Calculated properties

Calculations on gaseous Sc(OH)(OiPr)2 (name: hydroxodiisopropoxoscandium) with binary-encounter-Bethe (BEB) theory on Hartree-Fock orbitals with an ωB97M-V threshold (remark: not checked against measurements) yield a total electron ionization cross section at 10 eV of 0.0584 Å², a total electron ionization cross section at 12 eV of 0.426 Å², a total electron ionization cross section at 15 eV of 2.13 Å², a total electron ionization cross section at 20 eV of 7.05 Å², a total electron ionization cross section at 30 eV of 14.7 Å² and a total electron ionization cross section at 50 eV of 21.6 Å². With binary-encounter-Bethe (BEB) theory on G0W0 levels//ωB97X-D3(BJ), we obtain for gaseous WCl4Br (name: bromotetrachlorotungsten) (remark: not checked against measurements) a total electron ionization cross section at 10 eV of 0.102 Å², a total electron ionization cross section at 12 eV of 0.669 Å², a total electron ionization cross section at 15 eV of 3.63 Å², a total electron ionization cross section at 20 eV of 9.49 Å², a total electron ionization cross section at 30 eV of 16.7 Å² and a total electron ionization cross section at 50 eV of 22.0 Å².